Computed values

According to HSE06 on r2SCAN geometries, the nearest metal to an H on metal at interstitial H (charge -1) in amorphous In-Ga-O with In:Ga = 1:1 (remark: such values missed their lab check; a learned potential made the glass; some sites include a lasting rearrangement of the glass; most sites probably have a lower form) has a size of the quadrupole coupling C_Q of ⁷¹Ga (mean over 10 sites where that is Ga) of 19.1 MHz, a size of the quadrupole coupling C_Q of ⁷¹Ga (lowest of 10 sites where that is Ga) of 10.9 MHz, a size of the quadrupole coupling C_Q of ⁷¹Ga (highest of 10 sites where that is Ga) of 25.5 MHz, a scatter (1σ) of the size of the quadrupole coupling C_Q of ⁷¹Ga (over 10 sites where that is Ga) of 4.8 MHz, a size of the quadrupole coupling C_Q of ⁷¹Ga (mean over the 4 sites where it's bonded to 3 O and 1 H) of 18.9 MHz and a size of the quadrupole coupling C_Q of ⁷¹Ga (mean over the 5 sites where it's bonded to 4 O and 1 H) of 19.4 MHz.